DFT results

When an unsaturated bond on a Ga atom bonded to three As atoms, close to the interface of HfO₂ on GaAs(110) (1.0 Å into the GaAs from interface 1, the upper (110) face of GaAs against HfO2, total charge 0, reaction: Ga• + H2 → Ga-H + H) is calculated with r2SCAN+rVV10 (remark: one path at one site in one model; the H2 is bound to the site; the released atom ends up bonded, not free; the products have a lower arrangement; not checked against measurements), the reverse barrier is 0.40 eV and the reaction energy (final less initial state) is 0.32 eV.
We ran HSE06 hybrid DFT on a Sb atom occupying a Ga lattice site (SbGa) in GaAs and found that its distance from the Sb atom to its nearest neighbour, As (charge +2) is 2.59 Å, its displacement of the Sb atom from the lattice site (charge +2) is 0.04 Å, its distance from the Sb atom to its nearest neighbour, As (charge +1) is 2.63 Å, its displacement of the Sb atom from the lattice site (charge +1) is 0.09 Å, its distance from the Sb atom to its nearest neighbour, As (charge 0) is 2.63 Å and its displacement of the Sb atom from the lattice site (charge 0) is 0.73 Å.
We ran ωB97M-V//ωB97X-D3(BJ) on the gas-phase EI fragmentation pathway Mn(OAc)₂ + e⁻ → [Mn(OAc)]⁺ + OAc + 2e⁻ (remark: not checked against measurements) and found that its thermochemical threshold energy at 0 K is 11.92 eV.
When a B atom occupying a Cd lattice site (BCd) in greenockite (CdS) is calculated with r2SCAN+rVV10, the Bader charge of the B atom (defect charge +1) is 1.43 e.
When the electron-induced heterolytic cleavage WOCl₄(AsH₃) → WCl₄(AsH₃)⁺ + O⁻ in the gas phase is calculated with r2SCAN-D4//ωB97X-D3(BJ) (remark: not checked against measurements), the thermochemical threshold energy at 0 K is 12.15 eV.
We ran r2SCAN+rVV10 on the reaction Si-CH3 + NH3 → Si-NH2 + CH4 of one molecule with one Si-CH3 bond in hydrogenated amorphous silicon carbide (SiC:H) with 42% H (modelled as Si40C44H60) (at one 1.89 Å bond picked as typical, with the attacked Si bonded to 4 C, and the leaving C to 3 H and 1 Si at angles of 104°, 109° and 122° to the bond) (remark: the glass is a bond-switching model) and found that its calculated gap of the cell at Γ (before the molecule comes) is 2.92 eV, its calculated gap of the cell at Γ (with the molecule beside it, before it reacts) is 2.93 eV, its calculated gap of the cell at Γ (at the transition state) is 2.89 eV and its calculated gap of the cell at Γ (in the product) is 2.92 eV.
We ran RPBE//rev-vdW-DF2 on the reaction Mo(N(CH3)2)2* → Mo(N(CH3)2)* + N(CH3)2* on Si-terminated hexagonal MoSi2(10-11) (remark: this method puts whole depositions too far uphill) and found that its reaction energy (each species adsorbed separately) is -0.55 eV.
When nitrogen incorporated in place of oxygen in an amorphous In-Zn-O network (In-to-Zn ratio of 1 to 5) is calculated with DD-PBE0 (remark: a learned potential made the glass; not checked against measurements, and a related check on crystals missed; a single hole may be bound too weakly), the standard deviation over sites of the effective correlation energy U is 0.33 eV.
We ran PBE0-D3(BJ)//ωB97X-D3(BJ) on the gas-phase EI fragmentation pathway Si(NCO)₄ + e⁻ → [Si(NCO)₃]⁺ + NCO + 2e⁻ (remark: not checked against measurements) and found that its thermochemical threshold energy at 0 K is 12.53 eV.
When Si at the Σ3 (111)[1-10] symmetric tilt grain boundary in fcc Al (one solute atom per 0.83 nm²) is calculated with r2SCAN meta-GGA (remark: only its sign was checked against measurements), the Rice-Wang change in the work of separation per solute atom (negative if embrittling) (solute at its most stable site on either fracture surface) is -0.10 eV and the change in the work of separation per area (solute at its most stable site on either fracture surface) is -0.02 J/m².
When a C atom (bonded to 3 H and C) of intact adsorbed EtSH on HfO₂ (amorphous, 6.7 surface OH per nm²) (coverage 0.84 per nm²) is calculated with r2SCAN+rVV10 (remark: one small patch, and a learned potential made the glass), the bond length C-H is 1.09 Å, the bond length C-C is 1.52 Å and the height above the adsorbate-free surface's top heavy atom is -0.2 Å.
We ran HSE06 on r2SCAN geometries on Co_Zn at the (111) CTB in ZnTe (space group #216) (a rotation twin, charge 0) (remark: not checked against measurements) and found that its segregation energy (on the site nearest the fault plane, negative if bound) is 0.010 eV and its segregation energy (on the lowest site near the fault, negative if bound) is 0.000 eV.